r2SCAN meta-GGA run on Ir5RhSi4 (space group C2/m), +1.2% biaxial strain in the (001) plane finished: mean atomic volume = 14 Å^3/atom
DFT (PBEsol) run on Ba2ZrPbO6 (space group Fm-3m), uniaxial strain ε = +0.5% along [111] finished: lowest zone-center optical phonon frequency (negative if imaginary) = -104.1 cm⁻¹, one-third of the trace of the high-frequency dielectric tensor = 5.222, n∞ (orientational average) = 2.285, double refraction (ne − no) = 0.005
HSE06 hybrid DFT run on MgZn3Se2Te2 (space group Pm) finished: mean atomic volume = 27 Å^3/atom
DFT (PBEsol) run on Ba3CaFeRuO9 (space group P3m1) (remark: doubtful) finished: mean atomic volume = 13 Å^3/atom